triclinic ZnVSF₅ (space group P-1) by r2SCAN+U => gap slope with pressure 70.5 meV/GPa, calculated gap slope with log volume -0.44 eV, calculated least direct gap slope with log volume -0.44 eV, log moment slope with log volume 0.02, hydrostatic bulk modulus 6.2 GPa
RbSb(AsO4)2 (space group P-3) by r²SCAN => gap slope with pressure -4.7 meV/GPa, calculated gap slope with log volume 0.11 eV, calculated least direct gap slope with log volume -0.40 eV, hydrostatic bulk modulus 23.3 GPa